Simulation summary

According to r2SCAN+rVV10, Pca2₁ HfO$_2$ with 6.25% Gd on cation sites, compensated by vacancies on 1.56% of O sites (clamped to the polar phase's (111) plane at 0% biaxial strain, in its own lowest orientation, one quasi-random Hf30Gd2O63 cell) has an effective coordination number of Gd of 6.4, a mean bond length of Gd of 2.291 Å, an effective coordination number of Hf of 6.7, a mean bond length of Hf of 2.129 Å, an effective coordination number of O of 3.4 and a mean bond length of O of 2.134 Å.